Crystal  Case  Functional  Remark  Quadrupolar coupling constant of ⁹¹Zr [MHz]  Site spin magnetisation (Voronoi-cell integration) [electrons]
monoclinic O2Zr  Ti(Zr)–La(Zr) pair, charge 0, spin 1/2, about C1 symmetry, nucleus: Zr with 7 O at 2.01 to 2.35 Å, 2.16 Å from the atom with the most spin  DD-PBE0 on HSE06 geometries  a lower, rearranged state exists  -24.7  -0.004